Simulation summary

DFT-r2SCAN run on 4H-SiC:Se (P63mc, [Se] = 3.0×10²¹ cm⁻³, 6.25% of C sites), periodic array of neutral dopants, site beside 4 Si (hexagonal), at the undoped r2SCAN lattice, site symmetry 3m (remark: not checked against measurements; the structure may be peculiar to so small a cell; another form is close in energy, and other methods may prefer it) finished: lattice strain along c if the cell were freed = 1.643 %, lattice strain perpendicular to c if the cell were freed = 1.442 %, linear lattice strain per dopant density = 4.99 Å³, computed change in the band gap from the dopants' lattice strain alone = -0.007 eV
DFT-r2SCAN run on ZnO (space group P63mc) with 2.08% Ge occupancy of the Zn sites (8.8×10²⁰ Ge atoms per cm³), periodic array of neutral dopants, at the undoped r2SCAN lattice, site symmetry 3m (remark: not checked against measurements) finished: lattice strain along c if the cell were freed = 0.377 %, lattice strain perpendicular to c if the cell were freed = 0.124 %, linear lattice strain per dopant density = 2.36 Å³, computed change in the band gap from the dopants' lattice strain alone = -0.012 eV
r2SCAN+rVV10 run on γ-InSe (R3m) with Cd on 2% of the In sites (3.4×10²⁰ cm⁻³), bulk layered crystal, periodic array of neutral dopants, site beside 3 Se and 1 In (in its layer's upper half, along z), at the undoped r2SCAN+rVV10 lattice, site symmetry 3m (remark: not checked against measurements; another form is close in energy, and other methods may prefer it) finished: lattice strain along c if the cell were freed = -0.749 %, lattice strain perpendicular to c if the cell were freed = 0.196 %, linear lattice strain per dopant density = -3.51 Å³, computed change in the band gap from the dopants' lattice strain alone = -0.071 eV